According to r2SCAN meta-GGA, a neutral cobalt vacancy (V_Co) (site 2 of 2) in MoRu4Co3 (space group Cmm2) (32-atom cell, from the pure elements) (remark: doubtful) has a formation energy of 2.41 eV.

According to DFT-LDA, a neutral selenium vacancy (V_Se) (site 3 of 7) in In2Ga6Se7S (space group P3m1) (48-atom cell, from the pure elements) (remark: doubtful: it includes the strain energy of another functional's geometry) has a formation energy of 3.04 eV.

At the r2SCAN+D3(BJ)-ATM level, a neutral silver vacancy (V_Ag) (site 1 of 2) in MgAg6Al (space group P4/mmm) (32-atom cell, from the pure elements) shows a formation energy of 0.92 eV.

According to HSE06 hybrid DFT, a neutral tin-on-silver antisite (Sn_Ag) (4-fold site) in La2Ag3CuSn4 (space group P-4m2) (30-atom cell, from the pure elements) (remark: doubtful: it includes the strain energy of another functional's geometry) has a formation energy of 0.69 eV.

According to DFT-LDA, a neutral O interstitial in Ga4P3As (space group Cc) (32-atom cell, from the pure elements) (remark: doubtful: it includes the strain energy of another functional's geometry) has a formation energy of -1.78 eV.

According to HSE06 hybrid DFT, a neutral cobalt vacancy (V_Co) in Cr2CoB2 (space group P4/mbm) (40-atom cell, from the pure elements) (remark: doubtful: it includes the strain energy of another functional's geometry) has a formation energy of 2.54 eV.

At the DFT (PBEsol) level, a neutral gallium vacancy (V_Ga) (next to 1 Ga and 3 N) in Ga3AlNP3 (space group R3m) (32-atom cell, from the pure elements) shows a formation energy of 1.60 eV.

At the r2SCAN+SOC level, a neutral platinum-on-magnesium antisite (Pt_Mg) in MgZr2Pt (space group P4mm) (32-atom cell, from the pure elements) (remark: doubtful: it includes the strain energy of another functional's geometry) shows a formation energy of -1.30 eV.

According to HSE06 hybrid DFT, a neutral Si vacancy (site 4 of 5) in Sn3Ge4Si5 (space group Pm) (24-atom cell, from the pure elements) (remark: doubtful: it includes the strain energy of another functional's geometry) has a formation energy of 2.12 eV.

According to DFT (PBEsol), a neutral lithium interstitial defect (Li_i) in RaSnF6 (space group R-3) (24-atom cell, from the pure elements) has a formation energy of -0.74 eV.

According to DFT-LDA, a neutral nitrogen interstitial defect (N_i) in YCu3Al2 (space group P6/mmm) (36-atom cell, from the pure elements) (remark: doubtful: it includes the strain energy of another functional's geometry) has a formation energy of -1.86 eV.

At the DFT-LDA level, a neutral antimony vacancy (V_Sb) (site 3 of 3) in a sheet of Sb6STe8 (30-atom cell, from the pure elements) (remark: doubtful: it includes the strain energy of another functional's geometry) shows a formation energy of 2.51 eV.

At the DFT (PBEsol) level, a neutral scandium vacancy (V_Sc) in MgZn2-type ScTc2 (36-atom cell, Sc-rich) shows a formation energy of 4.52 eV.

At the HSE06 hybrid DFT level, a neutral Ta vacancy in Ta2NbIr (space group P42/mmc) (32-atom cell, from the pure elements) (remark: doubtful: it includes the strain energy of another functional's geometry) shows a formation energy of 3.93 eV.

At the r2SCAN meta-GGA level, a neutral niobium vacancy (V_Nb) (next to 3 Nb, 1 Se and 5 Te) in Nb4GaTe6Se2 (space group Imm2) (26-atom cell, from the pure elements) shows a formation energy of 2.77 eV.

According to r2SCAN+SOC, a neutral yttrium vacancy (V_Y) (15-fold site) in Y5Sb3 (space group P6_3/mcm) (32-atom cell, Sb-rich) (remark: doubtful: it includes the strain energy of another functional's geometry) has a formation energy of 0.43 eV.